First-principles data

[AM05] trigonal MnNbP2 (P-3m1): density of states within about 0.2 eV of the Fermi level = 0.560 states/eV per atom, mean Fermi velocity = 3.227 10⁵ m/s, spin polarisation near the Fermi level = -3.09 %, largest spin moment on one atom = 1.723 μB
[AM05] SnSb7 (R3m), +1% uniaxial strain along [11-20]: density of states within about 0.2 eV of the Fermi level = 0.345 states/eV per atom
[LDA] NbMo2 (Fmmm): density of states within about 0.2 eV of the Fermi level = 0.554 states/eV per atom, mean Fermi velocity = 7.577 10⁵ m/s
[BLYP] tetragonal RuNi (P4/mmm), -1.5% uniaxial strain along [100]: density of states within about 0.2 eV of the Fermi level = 1.327 states/eV per atom, mean Fermi velocity = 3.809 10⁵ m/s
[GGA-PBE] monoclinic Fe2CoCu (P2/m), +3.6% biaxial strain in the (001) plane: density of states within about 0.2 eV of the Fermi level = 0.960 states/eV per atom, mean Fermi velocity = 2.726 10⁵ m/s, spin polarisation near the Fermi level = -62.85 %, largest spin moment on one atom = 2.637 μB, energy relative to the unstrained cell = 27.59 meV/atom, mean in-plane stress, positive in tension = 9.628 GPa
[GGA-PBE] MnFePt3Ni3 (P-4m2), +1.5% biaxial strain in the (001) plane: density of states within about 0.2 eV of the Fermi level = 0.657 states/eV per atom, spin polarisation near the Fermi level = -28.20 %, largest spin moment on one atom = 3.689 μB, energy relative to the unstrained cell = 4.441 meV/atom, mean in-plane stress, positive in tension = 3.542 GPa
[GGA-PBEsol] hexagonal RhCo (P-6m2): density of states within about 0.2 eV of the Fermi level = 1.193 states/eV per atom, mean Fermi velocity = 3.389 10⁵ m/s, spin polarisation near the Fermi level = -13.04 %, largest spin moment on one atom = 1.906 μB
[r²SCAN] TiNiGe2Si2 (C2): density of states within about 0.2 eV of the Fermi level = 0.515 states/eV per atom
[AM05] orthorhombic Ni3Cu3InSn (Pmm2): density of states within about 0.2 eV of the Fermi level = 0.799 states/eV per atom, largest spin moment on one atom = 0.000 μB
[GGA-PBEsol] rhombohedral Ti2AlGaO6 (R3), +1.5% biaxial strain in the (0001) plane: density of states within about 0.2 eV of the Fermi level = 0.498 states/eV per atom, spin polarisation near the Fermi level = 99.85 %, largest spin moment on one atom = 0.874 μB, energy relative to the unstrained cell = 4.636 meV/atom, mean in-plane stress, positive in tension = 5.287 GPa
[r²SCAN] stannite copper cobalt tin sulphide: density of states within about 0.2 eV of the Fermi level = 0.069 states/eV per atom, spin polarisation near the Fermi level = -15.19 %, largest spin moment on one atom = 2.223 μB
[AM05] monoclinic Pt2NiPdGe2Si2 (Pm): density of states within about 0.2 eV of the Fermi level = 0.291 states/eV per atom
[r²SCAN] hexagonal gallium(III) antimonide (P63/mmc): density of states within about 0.2 eV of the Fermi level = 0.544 states/eV per atom, mean Fermi velocity = 9.945 10⁵ m/s
[revTPSS] tetragonal TiMoPt3Co3 (P-4m2), on the lattice of TiMoRu3Co3: density of states within about 0.2 eV of the Fermi level = 0.677 states/eV per atom, spin polarisation near the Fermi level = -14.37 %, largest spin moment on one atom = 0.828 μB
[LDA] monoclinic SiSeI2 (C2/m), on the lattice of SiSeBr2: density of states within about 0.2 eV of the Fermi level = 0.244 states/eV per atom
[GGA-PBEsol] hcp Ag (P63/mmc): density of states within about 0.2 eV of the Fermi level = 0.281 states/eV per atom, mean Fermi velocity = 13.28 10⁵ m/s